CsLi2P (space group R-3m) by LMBJ => hole effective mass (harmonic mean over directions) 0.646 m0
B<sub>4</sub>P<sub>2</sub>AsSb (space group P-4m2) by GGA-PBEsol => hole effective mass (harmonic mean over directions) 0.250 m0, G<sub>H</sub> 126.4 GPa, isotropic Young's modulus in the Voigt–Reuss–Hill (VRH) scheme 292.9 GPa, single-crystal elastic constant C11 329.5 GPa, single-crystal elastic constant C12 24.86 GPa
ordered Ge<sub>0.2</sub>Si<sub>0.8</sub>C (space group R3m) by GGA-PBEsol => hole effective mass (harmonic mean over directions) 0.514 m0, G<sub>H</sub> 178.4 GPa, isotropic Young's modulus in the Voigt–Reuss–Hill (VRH) scheme 418.9 GPa, single-crystal elastic constant C11 486.0 GPa, single-crystal elastic constant C12 96.90 GPa
PdPbF<sub>6</sub> (space group R-3m) by MS0 (remark: doubtful) => hole effective mass (harmonic mean over directions) 2.420 m0
Ba4H4At3I (space group I4mm) by GGA-PBEsol => hole effective mass (harmonic mean over directions) 0.568 m0, G<sub>H</sub> 16.14 GPa, isotropic Young's modulus in the Voigt–Reuss–Hill (VRH) scheme 40.39 GPa, single-crystal elastic constant C11 59.49 GPa, single-crystal elastic constant C12 13.91 GPa
half-Heusler TiCoAs (space group F-43m) by OFR2 (remark: doubtful) => hole effective mass (harmonic mean over directions) 0.694 m0
TaIrSn (space group F-43m) by r2SCAN meta-GGA => hole effective mass (harmonic mean over directions) 0.681 m0
ScAsSe<sub>3</sub> (space group P2<sub>1</sub>/m) by r2SCAN meta-GGA => hole effective mass (harmonic mean over directions) 0.372 m0
HfSi4C5 (space group P3m1) by GFN1-xTB (tight binding) (remark: doubtful) => hole effective mass (harmonic mean over directions) 1.977 m0
KNaLiVTe<sub>4</sub> (space group I-4) by DFT-LDA (remark: doubtful: the gap is so narrow that the bands may be inverted) => hole effective mass (harmonic mean over directions) 0.573 m0
scandium tantalate (space group I4<sub>1</sub>/a) by DFT-LDA => hole effective mass (harmonic mean over directions) 1.497 m0
YLiSe<sub>2</sub> (space group P-3m1) by mTASK => hole effective mass (harmonic mean over directions) 0.511 m0
LiGaSe2 (space group I-42d) by N12 => hole effective mass (harmonic mean over directions) 0.469 m0, G<sub>H</sub> 18.86 GPa, isotropic Young's modulus in the Voigt–Reuss–Hill (VRH) scheme 48.73 GPa, single-crystal elastic constant C11 56.14 GPa, single-crystal elastic constant C12 25.02 GPa, single-crystal elastic constant C13 33.75 GPa
ReAlSn (space group I4mm) by HSE06 hybrid DFT (remark: doubtful) => hole effective mass (harmonic mean over directions) 0.410 m0
ordered AlP<sub>0.25</sub>As<sub>0.5</sub>Sb<sub>0.25</sub> (space group Pmm2) by GGA-PBEsol => hole effective mass (harmonic mean over directions) 0.344 m0, G<sub>H</sub> 37.55 GPa, isotropic Young's modulus in the Voigt–Reuss–Hill (VRH) scheme 95.48 GPa, polycrystalline Poisson's ratio ν (Hill average) 0.272, hardness (Vickers, empirical estimate) 5.670 GPa
ScNbO4 (space group C2/m) by r2SCAN meta-GGA => hole effective mass (harmonic mean over directions) 5.800 m0, G<sub>H</sub> 54.27 GPa, isotropic Young's modulus in the Voigt–Reuss–Hill (VRH) scheme 146.8 GPa, polycrystalline Poisson's ratio ν (Hill average) 0.353, speed of sound (longitudinal, polycrystalline) 7.667 km/s
BaSr<sub>5</sub>S<sub>2</sub>Se<sub>4</sub> (space group C2/m) by HSE06 hybrid DFT => hole effective mass (harmonic mean over directions) 0.535 m0, energy relative to the composition-weighted average of Ba<sub>3</sub>SSe<sub>2</sub> and Sr<sub>3</sub>SSe<sub>2</sub> in their Immm forms 8.509 meV per atom
ScCN<sub>2</sub>F (space group Cmcm) by GGA-PBEsol => hole effective mass (harmonic mean over directions) 0.766 m0, G<sub>H</sub> 44.75 GPa, isotropic Young's modulus in the Voigt–Reuss–Hill (VRH) scheme 111.8 GPa, polycrystalline Poisson's ratio ν (Hill average) 0.250, speed of sound (longitudinal, polycrystalline) 6.341 km/s
KRbRuO2Cl4 (space group I-4m2) by HLE17 (remark: doubtful) => hole effective mass (harmonic mean over directions) 3.926 m0
BaHfSb<sub>2</sub>O<sub>8</sub> (space group C2/m) by r2SCAN meta-GGA (remark: doubtful) => hole effective mass (harmonic mean over directions) 3.547 m0
MgSnHg<sub>2</sub>S<sub>4</sub> (space group I-42m) by GLLB-SC => hole effective mass (harmonic mean over directions) 0.804 m0
ordered Ga<sub>0.5</sub>Al<sub>0.5</sub>P<sub>0.5</sub>Sb<sub>0.5</sub> (space group P-4m2) by DFT-LDA => hole effective mass (harmonic mean over directions) 0.142 m0
PbMgSSe (space group P-4m2) by GGA-PBEsol => hole effective mass (harmonic mean over directions) 0.502 m0
Zr<sub>2</sub>Pt<sub>2</sub>GePb (space group R3m) by GGA-PBEsol => hole effective mass (harmonic mean over directions) 0.395 m0, G<sub>H</sub> 60.76 GPa, isotropic Young's modulus in the Voigt–Reuss–Hill (VRH) scheme 160.0 GPa, single-crystal elastic constant C11 231.3 GPa, single-crystal elastic constant C12 105.4 GPa